Within r2SCAN, W diffusion along the coincidence interface of Mo(110) with Ti-terminated TiN(111) (14:13 coincidence cell, rotation angle 0.8°, TiN strained by 0.2% and -2.7%) (remark: this method missed its lab check; an idealized interface) is found to have a ΔE_sub of W relative to the most stable W state there of 0.00 eV and a relative energy of the substitutional W–vacancy pair on Mo sites, referenced to the most stable W state there of 2.96 eV. Within RPBE, boundary diffusion of W in hcp Ru along the (101̄2)[12̄10] symmetric tilt boundary (remark: the same calculation in r2SCAN missed its lab check) is found to have a ΔE_sub of W relative to the most stable W state there of 0.00 eV and a relative energy of the substitutional W–vacancy pair on Ru sites, referenced to the most stable W state there of 1.53 eV.